DFT-r2SCAN predicts that Ta5ScC6 in C2/m has a density of states at the Fermi level of 0.26 per eV per atom.
DFT-r2SCAN predicts that Ta2Tc in I4/mmm has a principal EFG component Vzz at the Ta site of 3.29 ×10²¹ V/m², a ηQ(Ta) of 0.00, an unsigned quadrupole coupling constant (QCC) of Ta of 252 MHz, a highest-frequency Ta NQR line of 54.0 MHz, a principal EFG component Vzz at the Tc site of -0.52 ×10²¹ V/m² and a ηQ(Tc) of 0.00.